* Ni5CoNb5Ti in Imm2: PET-OMat-S (machine-learned potential) volume 14.3 Å³/atom